- perovskite BaZrO₃:Ga,Ta (1 Ga_Zr + 1 Ta_Zr per 8 f.u.), minimum-energy arrangement found, unstressed, SG P4/m, axes of the pseudocubic cell labeled a ≤ b ≤ c, single domain, T = 0 K, fixed strain: r²SCAN+rVV10 with PBEsol's Born charges and ε∞ (remark: this method missed its lab check; its symmetry isn't settled) directionally averaged static relative permittivity εr 46.1, εs along a 48.6, static permittivity εb 44.9, εc(0) 44.9